Na2Li2BaP2 (space group R-3m) by PBEsol -> θ_D^el 365.1 K
Y2PtCuAl4 (space group Amm2) by PBEsol -> θ_D^el 401.9 K
NbTi2Ru (space group P4/mmm) by PBEsol -> θ_D^el 396.5 K
Zn2HfSnO6 (space group P21/c) by MACE-MPA-0 (machine-learned potential) -> θ_D^el 488.0 K
NiAuPb2 (space group P-3m1) by PBEsol -> θ_D^el 175.6 K
Ba6In2ON (space group Fm-3m) by MACE-MPA-0 (machine-learned potential) -> θ_D^el 147.5 K
Ba2SbNbO6 (space group C2/m) by PBEsol -> θ_D^el 329.1 K
PtPbSe (space group Pca21) by PBEsol -> θ_D^el 229.3 K
ordered PbS0.5Se0.5 (space group C2/m) by PBEsol -> θ_D^el 216.9 K
Y2TaNbSe8 (space group C2) by PBEsol -> θ_D^el 244.9 K
ZrHf2W (space group P4/mmm) by PBEsol -> θ_D^el 236.0 K
In2GaBSb2As2 (space group Pmm2) by PBEsol -> θ_D^el 250.3 K
ordered In0.5GaAl1.5As2Bi (space group Cm) by PBEsol -> θ_D^el 255.0 K
SrSiN2 (space group I-42d) by r2SCAN -> θ_D^el 579.1 K
NbMo5 (space group Cmmm) by PBEsol -> θ_D^el 454.4 K
Ca5SeS3Te (space group Cm) by PBEsol -> θ_D^el 366.8 K, hole conductivity effective mass (directional harmonic mean) 0.465 mₑ
Pt5Cu (space group Cmmm) by PBEsol -> θ_D^el 290.2 K
ZrRh2Ag (space group P4/mmm) by PBEsol -> θ_D^el 383.4 K
In2AlNAs2 (space group P3m1) by HSE06 -> θ_D^el 294.2 K
SrAu2In (space group R-3m) by PBEsol -> θ_D^el 173.4 K
MgPd5 (space group Cmmm) by PBEsol -> θ_D^el 326.0 K
PbH2CdO2Cl2 (space group P3m1) by WC -> θ_D^el 210.3 K
ordered Sn0.5Si0.25Ge0.25O2 (space group I-4m2) by PBEsol -> θ_D^el 555.8 K
MgPtIn (space group F-43m) by PBEsol -> θ_D^el 200.5 K
BaSnTeO6 (space group P-6c2) by vdW-DF2 -> θ_D^el 331.5 K
ordered InP0.75Sb0.25 (space group Amm2) by PET-MAD-S 1.6 (machine-learned potential) -> θ_D^el 248.9 K
Sc4Sb2AsTe (space group Cmmm) by r2SCAN -> θ_D^el 337.1 K
Ti4N3 (space group Cmmm) by PBEsol -> θ_D^el 749.1 K
ordered Mg0.5Hg0.25Zn0.25Se (space group Pmm2) by PBEsol -> θ_D^el 207.6 K
Cs3AuBr2 (space group I4/mmm) by PBEsol -> θ_D^el 100.7 K
AlPS4 (space group I-4) by PBEsol -> θ_D^el 310.7 K
Zr4CN3 (space group Cmmm) by r2SCAN -> θ_D^el 694.7 K